First-principles data

[MACE-MPA-0 (machine-learned potential)] Al7P4As3 in R3m: V/N = 21.8 A^3/atom
[HSE06] GaBN2 in P-4m2: V/N = 8.3 A^3/atom
[r2SCAN] cesium cadmium hydride CsCdH3 in Pm-3m: V/N = 15.9 A^3/atom
[r2SCAN] Zn8S6TeSe in Pm: V/N = 20.9 A^3/atom
[r2SCAN] intermetallic Ta2Nb2Ru5Co in C2/m: V/N = 15.0 A^3/atom
[PET-OMat-S (machine-learned potential)] intermetallic Y2AuMg in Fm-3m: V/N = 24.9 A^3/atom
[BLYP] CaCu5As4 in P-3m1: V/N = 18.9 A^3/atom
[PBEsol] yttrium lutetium oxide YLuO3 in R-3c: V/N = 13.8 A^3/atom
[PBEsol] LaSH in P-6m2: V/N = 17.6 A^3/atom
[MACE-MPA-0 (machine-learned potential)] intermetallic CoNi2Cu2 in Imm2: V/N = 11.3 A^3/atom
[PBEsol] NiAgCu6 in P2/m, at 5 GPa: V/N = 11.6 A^3/atom
[mBEEF] Sc8Si in I4/mmm: V/N = 23.0 A^3/atom
[MACE-MPA-0 (machine-learned potential)] Co4Ag in R-3m: V/N = 12.5 A^3/atom
[PBEsol+D3(BJ)] silver monohydride in P63mc: V/N = 10.3 A^3/atom
[rVV10] niobium titanium selenide Nb2TiSe6 in C2/m: V/N = 23.2 A^3/atom
[HSE06] Ta6V2Pd in Immm, +0.5% uniaxial strain along [010]: V/N = 16.7 A^3/atom